We ran HSE06 on a native N interstitial in wurtzite GaN (charge-state-specific ground-state geometry) (remark: not checked against measurements) and found that its relaxation volume (charge +1, Fermi level at the valence band top) is 13.0 Å³, its relaxation volume (charge +1, Fermi level at the conduction band bottom) is 19.1 Å³, its slope of the formation energy with tensile biaxial strain in the (001) plane (charge +1, Fermi level at the valence band top) is -280 meV/%, its slope of the formation energy with tensile strain under uniaxial stress along [100] (charge +1, Fermi level at the valence band top, minimum over orientations) is -118 meV/% and its slope of the formation energy with tensile strain under uniaxial stress along [100] (charge +1, Fermi level at the valence band top, maximum over orientations) is -49 meV/%.
When a complex of F replacing O and N replacing O in corundum (Al2O3) (charge-state-specific ground-state geometry) is calculated with r2SCAN (remark: not checked against measurements), the relaxation volume (charge 0) is 3.9 Å³, the slope of the formation energy with tensile biaxial strain in the (001) plane (charge 0) is -97 meV/%, the slope of the formation energy with tensile strain under uniaxial stress along [100] (charge 0, minimum over orientations) is -59 meV/% and the slope of the formation energy with tensile strain under uniaxial stress along [100] (charge 0, maximum over orientations) is -7 meV/%.
We ran r2SCAN on off-center O on the Ni site in NiSi2 (space group Fm-3m) (remark: the real crystal may never be dilute in its defects) and found that its relaxation volume (192-site supercell) is 4.4 Å³, its distance from the defect atom to the nearest Si atom is 1.66 Å, its displacement of the O defect atom from the center of its site is 1.32 Å and its Bader charge of the O defect atom is -1.72 e.
We ran HSE06 on a complex of F replacing O and F in an interstitial position in InGaZnO4 (space group P2/m) (ordered-cation model, ground-state structure for each q) (remark: not checked against measurements) and found that its relaxation volume (charge +2, Fermi level at the valence band top) is 16.8 Å³ and its relaxation volume (charge +2, Fermi level at the conduction band bottom) is 24.2 Å³.